Task: estimate the rev-vdW-DF2 result for MoO2Br2* → MoOBr2* + O* on Mo(110) precovered with 3.6 Br/nm² (A = 1.12 nm²) (remark: the layer rearranges into a higher form than its reference, and a lower one may exist).
Answer: Mo-O distance in the transition state (breaking bond) 2.67 Å, magnitude of the transition state's imaginary frequency (rigid slab) 79 cm-1, net Bader charge on the adsorbate in the transition state -2.22 e and zero-point correction to the forward barrier -0.02 eV

Task: estimate the r2SCAN ΔSCF on r2SCAN+rVV10 geometries result for a C atom (bonded to H and 2 C; one of 4 alike) of intact adsorbed CoCp2 on pristine C54 TiSi2(001) (adsorbed at a surface density of 0.64 × 10¹⁴ per cm²) (remark: not checked against measurements; the thin slab distorts; the surface is metastable, as it has a lower form; partly dissociated, with a bond stretched by over 18%; a charge-transfer final state, so the main line may lie higher).
Answer: core-level C 1s binding-energy shift (relative to C bonded to 4 H in gaseous CH4, after adding the adsorbate-free surface's work function) -3.34 eV and final-state (screening) part of the C 1s shift (relative to C bonded to 4 H in gaseous CH4, after adding the adsorbate-free surface's work function) -3.85 eV

Q: What does r2SCAN+rVV10 give for a rearranged form of amorphous HfO2 with F, after replacing 2.5 O per nm² by 2 F each (1.20 nm² cell) (remark: a rebuilt layer, which a real surface needn't reach; one patch of a glass that a learned potential made; the slab may be too thin)?
A: The mean Bader charge (added F bonded to 2 Hf) is -0.77 e and the mean F-Hf bond length (added F bonded to 2 Hf) is 2.131 Å.

Q: What does r2SCAN+rVV10 give for the reaction O-Si(OEt)3* + H → O-Si(OEt)2(OCHMe)* + H2 (hydrogen abstraction by a radical; following O-H* + Si(OEt)4 → O-Si(OEt)3* + EtOH; the grafted Si is bonded to one O of the surface) on hydroxylated α-cristobalite SiO2(101) (single silanols, 4.9 OH/nm²) (simulation cell of area 1.63 nm²)?
A: The highest occupied level of the slab (before the step, relative to vacuum) is -7.14 eV, the lowest unoccupied level of the slab (before the step, relative to vacuum) is -1.09 eV and the change in the cell's outward dipole (at the transition state, from the surface before the step) is -0.24 e Å.

Task: estimate the transition-state theory on optB88-vdW//r2SCAN+rVV10 result for (cyclopentadienyl)tris(dimethylamido)hafnium adsorbed on a full inhibitor layer of hexafluoroacetylacetone (enol) (bound by Hhfac → C5HO2F6* + ½ H2; 2.0 per nm²) on bare W(110) surface (supercell area of 1.48 nm²) (remark: not checked against measurements; with estimated vibrations).
Answer: Arrhenius activation energy of molecular desorption (250 °C) 1.06 eV, log10 of the rate constant of molecular desorption in s⁻¹ (150 °C) 6.5, log10 of the rate constant of molecular desorption in s⁻¹ (250 °C) 8.9 and log10 of the rate constant of molecular desorption in s⁻¹ (350 °C) 10.5

Task: estimate the LC-ωPBE-D3(BJ)/SMD//B3LYP-D4 result for the aqueous cleavage of the Si-N bond of Si(OH)-NH at a corner of the cage Si4(NH)6, whose other corners bear H (a cluster model of silicon nitride) by acid hydrolysis with H3O⁺ (3 further explicit waters, etchant at 1 mol/L, associative path) (remark: this method missed its lab check; the change with temperature is unreliable; ωB97M-V's Si-N barriers are far below those from measured etch rates).
Answer: log10 of the Eyring rate per bond in s⁻¹ (80 °C, 1 mol/L of etchant) 10.3 and log10 of the Eyring rate per bond in s⁻¹ (160 °C, 1 mol/L of etchant) 9.8

Task: estimate the DD-RSH-CAM result for O_C in diamond (C).
Answer: highest stable charge 2 e

Q: What does binary-encounter-Bethe (BEB) theory on Hartree-Fock orbitals with an ωB97M-V threshold give for gaseous BMe3(NCMe) (name: (acetonitrile)trimethylboron) (remark: not checked against measurements)?
A: The total electron-impact ionization cross section at 70 eV is 17.9 Å², the total electron-impact ionization cross section at 100 eV is 17.3 Å², the total electron-impact ionization cross section at 200 eV is 13.6 Å², the total electron-impact ionization cross section at 500 eV is 7.92 Å² and the total electron-impact ionization cross section at 1000 eV is 4.79 Å².